Simulation summary

[HSE06 hybrid DFT] Ba9Bi4C6H6Te4I5F17 [P3]: calculated bandgap = 1.74 eV
[r2SCAN+U] NiFeF4 [Cmmm], temperature: 300: four-phonon scattering fraction for heat-carrying modes at 300 K from the Boltzmann transport equation with r2SCAN+U = 13.0 %, Λ_50 (r2SCAN+U phonon BTE, 300 K) = 15.3 nm
[r2SCAN meta-GGA] Zr3BSe2 [P63/mmc], spin-orbit: if heavy: electrical resistivity of a square nanowire 8 nm wide at 300 K (r2SCAN, with any SOC correction) = 30.8 μΩ·cm
[r2SCAN meta-GGA] Ag3Au3In [Cm]: root-mean-square band velocity at E_F = 12.27 10⁵ m/s
[r2SCAN meta-GGA] V2MoC3 [P-6m2]: magnetic moment per atom = 0.00 Bohr magnetons per atom
[r2SCAN meta-GGA] BiMnPtO5 [Pbam], temperature: 300 (remark: without scattering by spins): LTC in the direction of easiest heat flow at 300 K from the phonon Boltzmann equation at the r2SCAN level = 4.65 W/(m K), r2SCAN-BTE orientationally averaged lattice thermal conductivity at 300 K in the isotopically pure limit = 3.91 W/(m K), lattice contribution to the thermal conductivity along a at 300 K (Boltzmann transport, r2SCAN functional) = 3.15 W/(m K), component of the lattice thermal conductivity tensor along b at 300 K (DFT-r2SCAN, BTE) = 3.85 W/(m K), c-axis lattice thermal conductivity at 300 K from the Boltzmann transport equation with r2SCAN = 4.65 W/(m K)
[r2SCAN meta-GGA] calcium peroxide (CaO2) [P-6m2]: magnetic moment per atom = 0.00 Bohr magnetons per atom
[r2SCAN+rVV10] Sr2PrY2As4Br [P63/mmc]: ΔE_f = -1.79 eV atom⁻¹
[HSE06 hybrid DFT] Cs3VTe4 [Cmc21]: calculated bandgap = 1.73 eV
[r2SCAN meta-GGA] Sr2OBr2 [Ibam]: energy of the next band above the CBM at the same k-point, relative to the CBM = 1.62 eV, minimum VB1–VB2 splitting over states near the VBM = 0.06 eV, lowest hole effective mass in any crystal direction = 1.72 m0, splitting between the spin-up and spin-down valence band maxima = 0.00 eV, energy separation to the next band at the valence band maximum = 0.22 eV
[r2SCAN, from the Fermi surface] SrCaN4 [P4/mmm]: average plasma frequency = 0.73 eV
[r2SCAN meta-GGA] LiGeS [P-3m1]: ΔE_f = -0.85 eV atom⁻¹
[r2SCAN meta-GGA] ZnCo3Te4 [P-43m]: maximum local moment m_max = 2.30 μ_B, magnetisation μ_0M = 0.00 T, energy of the lowest non-ferromagnetic order relative to the ferromagnetic state = -164 meV per magnetic atom
[r2SCAN meta-GGA] aluminum oxyfluoride (AlOF) [Cmmm]: ΔE_f = -3.44 eV atom⁻¹
[r2SCAN meta-GGA] Mg2HgAs2 [I41/acd], (112) face: IP = 4.58 eV
[r2SCAN meta-GGA] WCoPt [Imm2]: magnetic moment per atom = 0.00 Bohr magnetons per atom
[r2SCAN+rVV10] ZrSnSi2Se6 [R3]: magnetic moment per atom = 0.00 Bohr magnetons per atom
[GGA-PBEsol] Ag3In8Ga [C2], (20-1) surface: surface energy γ = 0.68 J m⁻²
[r2SCAN meta-GGA] MgZn3S4 [P-43m]: ρ_calc = 3.56 g/cc, decomposition energy (negative if stable) = 19 meV atom⁻¹, cohesion energy = 3.38 eV atom⁻¹
[r2SCAN with the gap of HSE06, with independent particles] Ba4SrTiNb2O12 [R-3m]: Im(ñ) of the film at 193 nm = 1.11, 193 nm refractive index (RI) of the film = 2.22
[r2SCAN meta-GGA] CaMg2AsP [P3m1]: calculated direct band gap = 2.70 eV
[a photodiode's simulation (drift-diffusion, with HSE06's gap and AMSET on r2SCAN's bands)] Ru4Te7Se [R3], wavelength: 670, thickness: 2500, diameter: 30, bias: 5, gap: HSE06, bands: semilocal: photodiode f_3dB = 8.16 GHz, QE (λ = 670 nm) = 100 %, bandwidth-efficiency product = 8.12 GHz, saturation photocurrent per unit area = 1602.3 A/cm²
[r2SCAN meta-GGA] Be4HfN4 [I4/m]: magnetic moment per atom = 0.00 Bohr magnetons per atom
[r2SCAN+rVV10] TlCuZrSe3 [Cmcm]: shear modulus = 26 GPa, tensile modulus = 66 GPa